Within DFT-r2SCAN, Ba3Al2In4 (#12) is found to have a density of states within about 0.2 eV of the Fermi energy of 0.462 states/eV per atom.
Within SOGGA, Mn2CoIn (F-43m) (remark: doubtful) is found to have a density of states within about 0.2 eV of the Fermi energy of 0.534 states/eV per atom, an avg. Fermi velocity v_F of 1.753 10⁵ m/s, a spin polarisation of the electronic states near the Fermi level of 18.77 % and a maximum local spin moment of 3.070 μ_B.
Within vdW-DF3-opt2, Sc3CuAu (#10) is found to have a density of states within about 0.2 eV of the Fermi energy of 1.068 states/eV per atom.
Within rev-vdW-DF2, Si2C3 (#44) is found to have a density of states within about 0.2 eV of the Fermi energy of 0.145 states/eV per atom.
Within MS1, Ba2PtCu (#160) ((0001) in-plane biaxial strain of -0.75%) is found to have a density of states within about 0.2 eV of the Fermi energy of 0.863 states/eV per atom and an avg. Fermi velocity v_F of 3.255 10⁵ m/s.
Within DFT-r2SCAN, HfTi2C2 (#156) (at 10 GPa) is found to have a density of states within about 0.2 eV of the Fermi energy of 0.340 states/eV per atom.
Ti2TaAl (#123) was studied in WC, where its density of states within about 0.2 eV of the Fermi energy equals 1.038 states/eV per atom and its avg. Fermi velocity v_F equals 3.374 10⁵ m/s.
Within DFT-HSE06, Lu2GeSe (R-3m) (on the lattice of Lu2SiSe) is found to have a density of states within about 0.2 eV of the Fermi energy of 0.117 states/eV per atom, a Voigt–Reuss–Hill shear modulus of 51.20 GPa, a Young's modulus E in the Hill approximation of 124.7 GPa, a C11 of 137.0 GPa, a C12 of 39.46 GPa and a C13 of 44.61 GPa.